{"compound": "ordered Zr0.2Ti0.8N", "space_group": "I4/m, tetragonal", "method": "DFT (r2SCAN)", "N(E) within ~0.2 eV of EF [states/eV per atom]": 0.440}
{"compound": "LaLuO3", "space_group": "P21/m", "method": "DFT (r2SCAN)", "average volume per atom [Å³/atom]": 14.5}